r²SCAN predicts that a free-standing 0.73 nm thick (100) film of PtAl (P213) (6 atomic layers, both faces Al/Pt-terminated and cut 0.92 Å above the next Al/Pt layer, with 4.2 F atoms/nm² adsorbed in an ordered layer on the top face) (remark: not checked against measurements) has a fluorine adsorption energy ΔE$_{ads}$ per adatom (referenced to ½ F$_{2}$, negative if favorable, without zero-point correction) of -4.11 eV.